A lithium dopant on a germanium site in α-quartz GeO2 (space group P3_121, #152) was studied in r²SCAN, where its distance from the Li atom to its nearest neighbour, O (charge -3) equals 1.94 Å and its displacement of the Li atom from the lattice site (charge -3) equals 0.28 Å.

Within DD-PBE0 on HSE06 geometries, the manganese-boron pair (Mn_Ga–B_Ga) in GaN (charge 0, spin 2, about C1 symmetry, nucleus: Ga with 4 N at 1.95 to 1.96 Å, 3.18 Å from the atom with the most spin) (remark: the isotropic part lacks core polarization) is found to have an isotropic ⁶⁹Ga hyperfine coupling a of 13.6 MHz and an axial ⁶⁹Ga hyperfine coupling b (A∥ = a + 2b) of 0.74 MHz.

Within PBEsol, cluster of 2 Sn atoms on Rh(111) (lowest-energy geometry found, no chemical reaction with the support) (remark: the same calculation in r2SCAN+rVV10 missed its lab check; the program warned about an electronic state) is found to have a binding energy per atom against free atoms (positive if bound) of 5.08 eV.

the reaction H2O* + O* → 2 OH* on Al-terminated D023-ZrAl3(110) was studied in rev-vdW-DF2 (remark: not checked against measurements), where its reaction energy (each species adsorbed separately) equals -0.90 eV.

The etch step *AlF + *O + HF(g) → *AlF-F + *O-H (HF splitting its H-F bond) on fluorinated α-Al2O3(0001) with 5.1 terminal and 5.1 bridging F per nm² (at a site with one Al that starts bonded to O at 1.78, O at 1.80, O at 1.88, O at 1.92, O at 1.97 and F at 1.89 Å, 1.37 nm² cell) was studied in r²SCAN+rVV10, where its highest occupied level of the slab (before the step, relative to vacuum) equals -10.28 eV and its lowest unoccupied level of the slab (before the step, relative to vacuum) equals -3.75 eV.

P in place of one Ru atom 0.3 Å below the Ru(10-11) surface was studied in rev-vdW-DF2, where its height of P above the clean surface's top atoms equals -0.41 Å, its displacement of P from the lattice site equals 0.14 Å, its distance from P to the nearest Ru equals 2.55 Å, its Bader charge of P equals -0.31 e and its largest displacement of a host atom equals 0.05 Å.

S on N's site next to Sc on Al's site in wurtzite AlN (space group P63mc) (in its lowest form at each charge) was studied in DD-r²SCAN (remark: not checked against measurements), where its lowest principal value of the elastic dipole (positive if it expands the crystal) (charge 0) equals 23.1 eV, its middle principal value of the elastic dipole (positive if it expands the crystal) (charge 0) equals 28.6 eV and its highest principal value of the elastic dipole (positive if it expands the crystal) (charge 0) equals 31.7 eV.

Within r²SCAN molecular dynamics, the recoil ejection of HfF from the surface of reconstructed clean monoclinic HfO2(001) after O → 2 F replacement at a density of 5.7 per nm² (12.41 eV recoil of HfF as a whole along the outward surface normal, 3 Hf-O and 3 Hf-F bonds to the surface, Hf 1.69 Å below the highest atom, 1.06 nm² cell, 0 K, single trajectory, departing fragment = kicked atoms plus any ligands still attached, minus any atoms that broke away) (remark: may be off, as the trajectory didn't conserve energy well) is found to have a rise of the departing fragment (at 15.74 fs) of 0.54 Å, a rise of the departing fragment (at 32.63 fs) of 1.07 Å, a rise of the departing fragment (at 49.09 fs) of 1.53 Å, a rise of the departing fragment (at 69.67 fs) of 2.01 Å, a rise of the departing fragment (at 99.67 fs) of 2.53 Å and a rise of the departing fragment (at 138.33 fs) of 3.02 Å.

A Cl atom (in Cl3OW; bonded to W) of reacted WOCl4 (split into Cl3OW (on Co) and Cl (on Co)) on clean (0001) surface of cobalt (surface coverage 1.19 nm⁻²) was studied in r²SCAN+rVV10 (remark: other products may be lower), where its bond length Cl-W equals 2.30 Å and its height above the adsorbate-free surface's top heavy atom equals 3.8 Å.

Within r²SCAN+rVV10 on rev-vdW-DF2 geometries, an ordered monolayer of the carboxylic acid C8H8O2 (R-COOH → RCOO* + ½ H2, R = benzyl) on (110) face of bare molybdenum (remark: not checked against measurements; a small difference, which magnifies errors; at one density or more, a carboxylate has bent over, and binds through its carbon too) is found to have a reaction energy per added molecule (on going from 3.58 to 4.09 per nm², negative if favourable) of -2.3 eV and a reaction energy per added molecule (on going from 4.09 to 4.77 per nm², negative if favourable) of -2.8 eV.

[Sn(H3SiO4)(OH)(H2O)2] in water (seesaw, singlet, ligand bound by 1 O, protonated at O ×3; ligand, in any protonation state: silicate) was studied in ωB97M-V/SMD//B3LYP-D4 with no outer waters, where its HOMO energy equals -9.251 eV, its LUMO energy (may be a diffuse state) equals 0.670 eV, its continuum solvation energy equals -121.1 kJ/mol and its dipole moment equals 5.90 D.

Within r²SCAN, an O atom (bonded to 1 In and 3 Zn; 2.72 Å from the defect) at interstitial H (charge -1; as H on metal; nearest metals Zn at 1.5 Å, Zn at 1.8 Å, Zn at 1.9 Å, Zn at 2.9 Å and Zn at 3.4 Å) in amorphous In-Ga-Zn oxide (In:Ga:Zn = 2:1:3) (remark: such values missed their lab check; a learned potential made the glass; usually not the lowest form at this charge; includes a lasting rearrangement of the glass; the sign means little, as η is near 1) is found to have a quadrupole coupling C_Q of ¹⁷O of -2.10 MHz and a field-gradient asymmetry η of 0.91.